We ran PET-OMAD-S (machine-learned potential) on a two-dimensional crystal of Sb₂SeS₂ and found that its E_mix (reference: Sb₂S₃ and Sb₂Se₃ sheets of the same type) is 3.816 meV/atom.